Calculated properties

Calculations on monolayer NbOBr2 (NbOI2 type) (biaxially strained by +4%, initialized in a polar state and then relaxed) with DFT-r2SCAN (remark: not checked against measurements) yield a 2D stress along the metal-oxygen chain axis (positive if tensile) of 2.95 N/m and a 2D stress along the halogen-bridged axis (positive if tensile) of 2.77 N/m. Calculations on monolayer NbOCl2 (NbOI2 type) (at +2% strain along the metal-oxygen chain axis with the other axis held, relaxed from a polar start) with DFT (LDA) (remark: not checked against measurements) yield a 2D stress along the metal-oxygen chain axis (positive if tensile) of 2.26 N/m and a 2D stress along the halogen-bridged axis (positive if tensile) of 0.14 N/m.